Simulation summary

Within revTPSS, v_C⁰ in Hf₄C₃N (space group Pm-3m) (vs. pure elements, 32 atoms/cell) (remark: doubtful: it includes the strain energy of another functional's geometry) is found to have a defect formation energy of 1.79 eV.
Ir substituting for Ni in Ni (space group Fm-3m) (1 in 27) was studied in DFT (LDA) (remark: doubtful), where its net spin magnetization integrated over the cell equals 16.27 μB.
Within DFT-PBE, Ta_Hf (site 1 of 2) in Hf₃ZrO₈ (space group P-4m2) (dopant: Ta, 8.33%) is found to have a calculated largest gap near EF of 3.901 eV and a calculated energy gap between occupied and unoccupied states of 0.000 eV.
The (11-20) surface of CuPt-ordered InGaSb2 (space group R3m) (6.8 Å film) was studied in DFT-PBE, where its mean distance to the closest neighbouring atom equals 2.736 Å, its vertical distance between the film's topmost and bottommost nuclei equals 5.244 Å and its shortest interatomic contact equals 2.675 Å.